Calculated properties

With DD-PBE0 on r²SCAN geometries, we obtain for an extra Fe atom in organosilicate glass (SiCOH) with one methyl group to each Si (charge +2, Fermi level at mid-gap, mean over cells' lowest sites) (remark: not checked against measurements; the glass is a bond-switching model) a solution energy (against a free Fe atom) of -0.90 eV.

With r²SCAN ΔSCF on r²SCAN+rVV10 geometries, we obtain for a C atom (in C9H17N2Zr; bonded to H, 2 C and Zr; one of 5 alike) of the adsorbed product of the step ZrCp(NMe2)3 → Zr(C5H5)(NMe2)2* + NMe2* on pristine p(2×2)-reconstructed Ge(100) with buckled dimers (coverage 0.78 per nm²) (remark: its lab check passed, but had no case like this; the product may have lower forms; less sure, as electrons probably drifted into a level that the hole pulls down) a core-level C 1s binding energy (from the vacuum level of the adsorbate-free surface, calibrated to one measured line) of 289.95 eV.

With r²SCAN on HSE06 geometries, we obtain for a complex of substitutional silicon on the germanium site and substitutional yttrium on the germanium site in α-quartz GeO₂ (space group #152) (charge 0, spin 1/2, about C1 symmetry, nucleus: Ge with 4 O at 1.70 to 1.77 Å, 4.04 Å from the atom with the most spin) (remark: a lower, rearranged state exists) a quadrupole coupling eQVzz/h of ⁷³Ge of 30.0 MHz and a net spin on the atom (in its Voronoi cell) of -0.001 electrons.

Calculations on an N atom (in C10H30N5Ta; bonded to 2 C and Ta, and to Hf of the surface; N-C 1.47 Å, N-Ta 2.32 Å, N-surface Hf 2.16 Å) of reacted Ta(NMe2)5 (split into C8H24N4Ta (on Hf and O) and C2H6N (on Hf)) on bare, unpassivated (001) surface of the monoclinic polymorph of HfO₂ (coverage 0.95 per nm²) with PBEsol ΔSCF on r²SCAN+rVV10 geometries (remark: not checked against measurements; the surface is metastable, as it has a lower form; includes a rearrangement of the slab; other products may be lower) yield a core-level N 1s binding-energy shift (relative to N bonded to 2 C and Ta in gaseous Ta(NMe2)5, a mean over 5 such atoms) of 0.66 eV.

Calculations on the etch step *Sr + *OH + HF(g) + HF(g) → *Sr-F + HF(g) + H2O(g) (HF turning OH into H2O, with a second HF as the proton's relay, with its F going to Sr) on hydroxylated tetragonal SrTiO₃(001), SrO-terminated, with 3.3 OH bridging two Sr and 3.3 lattice OH per nm² (1.21 nm² cell) with ωB97M-V//r²SCAN+rVV10 (remark: not checked against measurements; other bonds change too; the surface is metastable, as it has a lower form) yield a reaction energy (from the separated reactants to the separated products) of -0.07 eV and a reaction energy (from the separated reactants to the adsorbed products, before desorption) of -2.87 eV.

With HSE06 ΔSCF on r²SCAN geometries, we obtain for an O atom (neighbours Zn at 1.91 Å (which has 4 O), In at 2.00 Å (4 O), In at 2.02 Å (5 O)) in amorphous mixed oxide of indium, gallium and zinc in the atomic proportions 5:1:3 (defect-free, quenched sample 5) (remark: not checked against measurements; a learned potential made the glass) a core-level O 1s binding-energy shift (relative to its element's mean in the defect-free film) of -0.26 eV.

With optB88-vdW//rev-vdW-DF2, we obtain for the reaction Ru(C2H5)Cp(CO)2* → Ru(C2H5)(CO)2* + (Cp)* on Ru(0001) precovered with 3.1 C2H5 per nm² (1.59 nm² cell) (remark: the same calculation in rev-vdW-DF2 missed its lab check on clean surfaces' barriers; the barrier may be too high, as the path starts above the reactants' lowest state; the path may rise further; only an estimate, as no saddle converged) an activation barrier from the adsorbed reactant of 0.73 eV.

Calculations on a complex of substitutional nitrogen on the oxygen site and hydrogen in an interstitial position in alpha-quartz SiO₂ (net spin 1 μB at charge +1 and 0 μB at charge 0) with DD-r²SCAN (remark: such values missed their lab check) yield a relaxation energy (charge +1, from the geometry of charge 0) of 1.46 eV, a Huang Rhys factor (charge +1, from the geometry of charge 0) of 26, an effective phonon energy (charge +1, along the +1/0 configuration coordinate) of 48 meV, a relaxation energy (charge 0, from the geometry of charge +1) of 1.54 eV, a Huang Rhys factor (charge 0, from the geometry of charge +1) of 25 and an effective phonon energy (charge 0, along the +1/0 configuration coordinate) of 55 meV.

With PBEsol on r²SCAN geometries, we obtain for the Ga primary knock-on atom (PKA) in As2 Ga1 In1 (CuAu-ordered zinc blende structure, bonded to 4 As, 144-atom cell at 0 K, kicked along [0.32 -1 -0.62], 23° from pointing at a bonded neighbour, on a line that passes 1.0 Å from the As atom 2.3 Å ahead, one trajectory after a recoil of 24.8 eV) (remark: not checked against measurements) an energy stored in the relaxed damage of 4.97 eV.

With RPBE ΔSCF on r²SCAN+rVV10 geometries, we obtain for an S atom (in C2H5S; bonded to C, and to 3 Ni of the surface) of reacted EtSH (split into C2H5S (on Ni) and H (on Ni)) on clean Ni(111) (coverage 1.20 per nm²) (remark: not checked against measurements; other products may be lower) a core-level S 2p3/2 binding-energy shift (relative to S bonded to H and C in gaseous EtSH, after adding the adsorbate-free surface's work function) of -1.89 eV.

Calculations on Si₃Ge (space group P-4m2) with 4.17% of the Si atoms replaced by Pb (1.5×10²¹ cm⁻³) (ordered alloy, periodic array of neutral dopants, site beside 2 Si and 2 Ge, at the undoped r2SCAN lattice, site symmetry mm2, no spin-orbit coupling) with LAK on r²SCAN geometries (remark: not checked against measurements; another form is close in energy, and other methods may prefer it) yield a number of free carriers per dopant in the host's bands of 0.00.

Calculations on diffusion of interstitial argon in Ir (space group #225) (at the highest saddle for diffusion in three dimensions, Ar next to 4 Ir, host Ir displaced off the lattice sites) with r²SCAN yield a vibrational energy ħω of Ar in the fixed host (lower of two modes across the path) of 35 meV and a vibrational energy ħω of Ar in the fixed host (higher of two modes across the path) of 52 meV.

With r²SCAN, we obtain for an In atom (with a share of the trapped electrons; neighbours O at 2.04, 2.23, 2.25, 2.37 and 2.39 Å; nearest metal In at 2.87 Å; 1.96 Å from the defect) at an O vacancy (charge 0; the missing O was bonded to 3 In and 1 Ga; nearest metals In at 1.8 Å, In at 2.0 Å, Ga at 2.1 Å, In at 2.7 Å and Ga at 3.7 Å) in amorphous In-Ga-O with In:Ga = 3:1 (remark: not checked against measurements; a learned potential made the glass; it may ionize in a larger cell; with the core hole its sign may differ) an initial-state In 1s binding-energy shift (relative to its element's mean in the defect-free film) of 0.07 eV and an initial-state In 1s binding-energy shift (relative to the same atom without the defect) of 0.29 eV.

Calculations on a Ga atom (bonded to 4 O; 3.14 Å from the defect) at an O vacancy holding one H (charge +1; as H on metal; the missing O was bonded to 3 In; nearest metals In at 2.0 Å, In at 2.1 Å, In at 2.4 Å, Ga at 3.1 Å and Zn at 3.3 Å) in amorphous mixed oxide of indium, gallium and zinc in the atomic proportions 2:3:1 with HSE06 on r²SCAN geometries (remark: such values missed their lab check; a learned potential made the glass) yield a quadrupole coupling C_Q of ⁷¹Ga of -15.7 MHz.

Calculations on a complex of substitutional carbon on the nitrogen site and substitutional magnesium on the boron site in hexagonal BN (at the measured lattice, charge 0, atom: Mg with 3 N at 1.94 to 2.14 Å and 1 C at 2.11 Å, part of the defect) with PBEsol ΔSCF on r²SCAN geometries (remark: such values missed their lab check, which had only other elements; the frozen core may make Mg's shifts 10 to 20% too large) yield a core-level Mg 2p binding-energy shift (relative to Mg on B's site at charge -1) of 2.27 eV.

With optB86b-vdW on r²SCAN geometries, we obtain for antimony in an interstitial position in C1 Ta1 (space group #225) (remark: not checked against measurements; it pushes an atom of C off its site) a solution energy (against bulk Sb) of 12.95 eV.

With HSE, we obtain for V_Si near the interface of SiO₂ on strain-relaxed Si₀.₇₅Ge₀.₂₅(001) (3.8 Å into the Si0.75Ge0.25 from interface 1, at a site bonded to 1 Ge + 3 Si) (remark: one site in one model; shallow levels aren't counted; includes a wider rearrangement of the stack; the defect moves or rebonds away from this site) a stable charge across the gap of Si0.75Ge0.25 of 0.00 e.

With r²SCAN, we obtain for a Zn atom (bonded to 5 O and 1 H; to 6 O without the defect; 2.17 Å from the defect) at interstitial H (charge -1; as H on metal; nearest metals Ga at 1.5 Å, Zn at 2.2 Å, Ga at 2.7 Å, Ga at 3.0 Å and Ga at 3.3 Å) in amorphous Ga-Zn oxide (Ga:Zn = 5:1) (remark: such values missed their lab check; a learned potential made the glass; usually not the lowest form at this charge; includes a lasting rearrangement of the glass; the sign means little, as η is near 1) a quadrupole coupling C_Q of ⁶⁷Zn of -13.2 MHz and a field-gradient asymmetry η of 0.90.

Calculations on carbon in an interstitial position in Si (net spin 1 μB at charge +1 and 0 μB at charge 0) with r²SCAN (remark: such values missed their lab check) yield an emission width at 0 K (electron capture at charge +1) of 0.13 eV.

With optB86b-vdW on r²SCAN geometries, we obtain for Ga migration by the interstitial mechanism in ZrB2 (space group P6/mmm) (remark: not checked against measurements; may not be converged with the cell's size; a lower path may be missing) a solution energy at the highest saddle (against bulk Ga) of 12.31 eV.

Calculations on Zn diffusion in bulk fcc Rh with GGA-PBEsol (remark: the same calculation in r2SCAN missed its lab check) yield a migration barrier of the pair of substitutional Zn and a vacancy on Rh sites of 1.82 eV.

Calculations on interstitial Mo in trigonal Te (space group P3121) with DD-RSH-CAM (remark: an unsure finite-size correction; a lower state may be missing; a charge may not be stable; this method missed its lab check on levels) yield a zero phonon line (electron capture at charge +2) of 0.26 eV and an emission peak if radiative (electron capture at charge +2) of 0.19 eV.

With r²SCAN, we obtain for an In atom (bonded to 4 O; to 5 O without the defect; 2.38 Å from the defect) at an O vacancy with one H 3.5 Å away (charge -1; as H on metal; the missing O was bonded to 3 In and 1 Zn; the metals nearest to the vacant site are In at 1.9 Å, In at 2.2 Å, In at 2.2 Å, In at 2.4 Å and Zn at 2.9 Å) in amorphous mixed oxide of indium, gallium and zinc in the atomic proportions 4:2:3 (remark: not checked against measurements; a learned potential made the glass; it may ionize in a larger cell; metals trap two of the electrons, and in HSE06 such forms are almost never as stable as charge +1; without the cell's charged background, about 0.2 eV higher per unit of positive charge; with the core hole its sign may differ) an initial-state In 1s binding-energy shift (relative to its element's mean in the defect-free film) of 0.10 eV and an initial-state In 1s binding-energy shift (relative to the same atom without the defect) of 0.32 eV.

Calculations on the gas-phase abstraction Rh(EtCp)(CO)2 + H → Rh(cyclo[C(CHCH3)CHCHCHCH])(CO)2 + H2 with transition-state theory with Eckart tunneling on PW6B95-D3(BJ)//ωB97X-D3(BJ) (remark: not checked against measurements) yield a log10 of the rate constant in cm³ molecule⁻¹ s⁻¹ (100 °C, high-pressure limit) of -12.7, a log10 of the rate constant in cm³ molecule⁻¹ s⁻¹ (200 °C, high-pressure limit) of -12.4, a log10 of the rate constant in cm³ molecule⁻¹ s⁻¹ (300 °C, high-pressure limit) of -12.1 and a log10 of the rate constant in cm³ molecule⁻¹ s⁻¹ (400 °C, high-pressure limit) of -11.8.